4H-silicon carbide, Sc_Si–Al_Si complex, 4H polytype, charge -1, spin 1/2, on the hexagonal site of Si and the quasi-cubic site of Si, about Cs symmetry, nucleus: Si with 4 C at 1.87 to 1.89 Å, 4.5 Å from the atom with the most spin, mean of 2 alike by HSE06 (remark: the isotropic part lacks core polarization) => ²⁹Si HFC A_xx (principal value of smallest magnitude) -4.90 MHz, ²⁹Si hyperfine parameter A_2 (principal values ordered by magnitude) -5.18 MHz, largest-magnitude principal component of A(²⁹Si) -11.3 MHz